Simulation summary

| compound | space group | system | functional | remark | result |
|---|---|---|---|---|---|
| cubic ordered Ca₀.₅Sr₀.₅SnSe₃ | Fm3̄m | - | SevenNet-l3i5 (machine-learned potential) | - | formation energy -0.61 eV/atom |
| orthorhombic Y₂Sc₅N₇ | Immm | - | MACE-MPA-0 (machine-learned potential) | - | bulk modulus 184 GPa |
| tetragonal scandium tantalate | P4̄m2 | - | LDA (VWN) | doubtful | electron effective mass 0.64 m_e |
| tetragonal Ba₂CuO₂Te | P4/mmm | +0.5% uniaxial strain along [001] | GGA-PBE | - | density of states within about 0.2 eV of the Fermi level 0.402 states/eV per atom; energy relative to the unstrained cell 0.094 meV/atom; uniaxial stress, positive in tension 0.340 GPa |